{"compound": "F on O's site in amorphous In-Ga-Zn oxide (In:Ga:Zn = 1:3:6)", "system": "at an O site originally bonded to Ga at 1.82 Å, Ga at 1.90 Å, Zn at 2.02 Å", "method": "HSE06 (relaxed in HSE06)", "remark": "a learned potential made the glass; not checked against measurements; one site in one model", "Fermi level, counted upwards from the conduction band minimum, at which the ion takes two electrons and parts into a neutral O vacancy and a distant ion (charge +1) [eV]": -0.08}
{"compound": "Cl occupying the oxygen site in a-InGaZnO₄", "system": "former O site (originally 3 × In at 2.06/2.21/2.24 Å, 1 × Zn at 2.16 Å)", "method": "DD-PBE0", "remark": "a learned potential made the glass; not checked against measurements; one site in one model; includes a lasting rearrangement of the glass", "Fermi level, counted upwards from the conduction band minimum, at which the ion takes two electrons and parts into a neutral O vacancy and a distant ion (charge +1) [eV]": -0.15}